First-principles data

When Na₂InRhCl₆ [R3] is calculated with DFT (PBEsol), the effective mass of electrons is 0.77 m0. We ran DFT (r2SCAN) on SrGeSO₆ [P312] and found that its lowest optical phonon frequency at Γ (imaginary shown as negative) is 132.0 cm^-1, its mean clamped-ion dielectric constant is 3.179, its n∞ (orientational average) is 1.783 and its birefringence Δn (ne − no) is -0.118. We ran rVV10 on NbSnS₂Se₂ [P6̄m2] and found that its calculated band-gap energy is 0.0 eV. We ran rigid-ion Morse (force field) on Mg2ZnO3 [P21/m] and found that its cell volume per atom is 9 Å^3/atom. When Pb₃Se₄ [Pbam] is calculated with DFT (PBEsol) (remark: doubtful: it relaxed to a cell whose proportions differ from the given one's by over 8%), the E_f is -0.3 eV atom⁻¹. We ran r2SCAN+D3(BJ)-ATM on CsNa2BiBr6 [R3] and found that its E_f is -1.6 eV atom⁻¹. When TaPt5 [C2/m] is calculated with optB86b-vdW (remark: doubtful: it includes the strain energy of another functional's geometry), the E_f is -0.5 eV atom⁻¹. When InGa₃As₂Sb₂ [R3m] is calculated with BEEF-vdW, the calculated band-gap energy is 0.0 eV.